With HSE06 on r2SCAN geometries, we obtain for AlSb (space group F-43m) doped with Zn to 1.1×10²¹ cm⁻³ (6.25% substitution of Al) (periodic array of neutral dopants, at the undoped r2SCAN+rVV10 lattice, no spin-orbit coupling) (remark: this method missed its lab check) a computed change in E<sub>g</sub> on adding as many holes to the undoped host in jellium of 0.010 eV, a Drude effective mass of the pure host with as many valence-band holes on a homogeneous negative background of 0.437 mₑ and an unscreened plasma frequency ħω_p (undoped host, same hole density, compensating jellium) of 1.84 eV.

Calculations on GaAlAs<sub>2</sub> (space group P-4m2) in which Be replaces 3.12% of the Ga atoms (3.4×10²⁰ cm⁻³) (ordered alloy, periodic array of neutral dopants, at the undoped r2SCAN lattice, no spin-orbit coupling) with LAK on r2SCAN geometries (remark: the same calculation in HSE06 missed its lab check) yield a computed change in E<sub>g</sub> on adding as many holes to the undoped host in jellium of 0.004 eV, a blue shift of the absorption edge of the undoped host at the same hole concentration in jellium of 0.156 eV, a Drude effective mass of the pure host with as many valence-band holes on a homogeneous negative background of 0.484 mₑ and an unscreened plasma frequency ħω_p (undoped host, same hole density, compensating jellium) of 0.988 eV.

With HSE06 on r2SCAN geometries, we obtain for bulk Ge (Fd-3m) containing Cd_Ge defects at a site fraction of 1.56% (6.8×10²⁰ cm⁻³) (periodic array of neutral dopants, at the undoped r2SCAN lattice, no spin-orbit coupling, conduction band edge taken at L) (remark: this method missed its lab check; the band edge that is followed isn't the host's outermost in this method) a computed change in E<sub>g</sub> on adding as many holes to the undoped host in jellium of -0.029 eV.

Calculations on GaSb (F-43m) with Ge on 1.56% of the Ga sites (2.7×10²⁰ cm⁻³) (periodic array of neutral dopants, at the undoped r2SCAN+rVV10 lattice, no spin-orbit coupling) with DFT-r2SCAN (remark: the same calculation in HSE06 missed its lab check) yield a computed band gap change of the undoped host at the same electron concentration in a jellium background of 0.000 eV.